First-principles data

We ran DFT-r2SCAN on θ-CuAl2 symmetric tilt grain boundary (101)[010] with substitutional Mn on Al sites (4.34 solute atoms per nm²) (remark: a lower structure of the clean boundary exists) and found that its shortest Mn–Cu interatomic distance is 2.68 Å, its shortest Mn–Al interatomic distance is 2.83 Å, its Bader charge on the manganese solute is 0.42 e, its grain boundary expansion relative to the clean boundary, measured along the boundary normal is 0.01 Å and its m_Mn, magnetic moment of the Mn solute is 3.92 Bohr magnetons.